Calculated properties

PBEsol gives K3Na3O8Sb2 in No. 3 an average bond length from K to its 2 closest atoms of 2.525 Å and an average bond length from Na to its 2 closest atoms of 2.382 Å.

WC predicts that a free-standing 2D crystal of Ga8S4Se3Te (remark: doubtful) has an E_vac − E_VBM of 5.86 eV.

MACE-MPA-0+D3(BJ) (machine-learned potential) predicts that a neutral H interstitial in tetragonal ZrOS in P4/nmm (48-atom cell, from the pure elements) has an E_f of 1.39 eV.

PET-OMat-S (machine-learned potential) gives Al5As6Ga2InP2 in No. 6 a bulk modulus B of 66 GPa.

optB86b-vdW gives the Sn_{Sb} defect in Al4As3Sb in No. 215 (substituted fraction x = 1/4) a calculated largest energy gap near the Fermi level of 0.474 eV and a calculated HOMO-LUMO gap of 0.000 eV.

PBE gives the (110) surface of B1 CZr (8.3 Å thick layer) a DOS near E_F (about ±0.2 eV) of 0.445 states/eV per atom.

HSE06@PBE gives MgN2Si in No. 156 a calculated E_gap of 2.99 eV. Measurements on MgN2Si (Pna21) find a band gap of 5.6 eV (X-ray emission and absorption).

r2SCAN predicts that the (10-10) surface of Cd2SSe in No. 186 (11.0 Å thick layer) has an electron affinity (EA) of 4.59 eV.

EAM (force field) predicts that CoNiPd2 in No. 187 has a mean atomic volume of 13.2 Å^3/atom.

PBE gives the (11-20) surface of PbSeSnTe in No. 160 (4.4 Å thick layer) an E_vac − E_VBM of 4.60 eV.

r2SCAN gives a free-standing 2D crystal of SbScSe2Te in No. 160 (3 monolayers) (remark: doubtful) a work function φ of 6.29 eV.

PBE predicts that a (010)-oriented slab of Si2TiZr (around 14 Å in thickness, indices relative to the ordered structure's axes) has a lattice constant a of 3.728 Å, a lattice parameter b of 5.183 Å, a nearest-neighbor distance averaged over all atoms of 2.523 Å and a separation of the outermost nuclei along the surface normal of 11.98 Å.

PET-OMAD-S (machine-learned potential) predicts that Na4TlCl4Br in R-3m has a heat of formation of -1.62 eV atom⁻¹.

rev-vdW-DF2 predicts that a sheet of SnZrF6 in P2/c (1 layer) has a calculated E_g^dir of 4.935 eV.

PBE predicts that the S_{Br} defect in Br3ClK4 in No. 221 (substituted fraction x = 1/12) has a net μ_spin per cell of 1 μB and a largest local magnetic moment (spin contribution) of 0.437 μB.

PBEsol gives HfO8Ti3 in No. 71 a mean atomic volume of 10.9 Å^3/atom.

PBE+D3 predicts that CdSeTeZn in No. 160 has a mean atomic volume of 29.2 Å^3/atom.

PET-OMat-S (machine-learned potential) predicts that S4Se2Sn2Ti in No. 12 (remark: doubtful: it includes the strain energy of another functional's geometry) has a heat of formation of -0.58 eV atom⁻¹.

HSE06 gives the (110) surface of zinc blende SeZn in No. 216 (12.2 Å thick layer) a calculated E_gap of 2.71 eV. When bulk SeZn (F-43m) is measured, the band gap is 2.8 eV (bulk).

SevenNet-0 (machine-learned potential) gives the (001) surface of AgO4Tc in No. 88 (5.5 Å thick layer) a surface energy of 0.10 J m-2.

PBEsol predicts that the Ag_{Ir} defect in In5IrLa in No. 123 (substituted fraction x = 1/4) has a lattice constant a of 4.712 Å, a cell parameter along the c axis of 7.533 Å, an average of the 8 shortest interatomic distances from the doping site of 2.838 Å and a relative change in mean atomic volume of 1.349 %.

r2SCAN gives Si2TaTi in No. 187 a calculated E_gap of 0.00 eV.

HSE06@PBE gives the (110) surface of AlF4Li in No. 215 (5.9 Å thick layer) an E_vac − E_VBM of 11.71 eV.

HSE06@PBE predicts that the neutral S_{Sn} defect in S2Sn in No. 227 (calculated in a cell of 48 atoms) has a calculated largest energy gap near the Fermi level of 1.996 eV and a calculated HOMO-LUMO gap of 1.996 eV. In the lab, undoped S2Sn (hexagonal, P-3m1) shows a band gap of 2.22 eV (300 K).